1. Al_i in amorphous Y₂Si₂O₇, total charge +3, sample mean over the set of cells: RPA on r2SCAN's orbitals (remark: not checked against measurements; a learned potential made the glass; a lower path may be missing; from 1 of 2 cells) change from r2SCAN in the barrier to migrate 10 Å from its lowest site 0.03 eV